Calculated properties

zinc-blende GaSb [F-43m], I on Sb's site / DD-RSH-CAM / nearest-neighbour I–Ga distance, charge state 0: 2.74 Å / I off-site displacement, q = 0: 1.01 Å / nearest-neighbour I–Ga distance, charge state -2: 2.69 Å / I off-site displacement, q = -2: 1.58 Å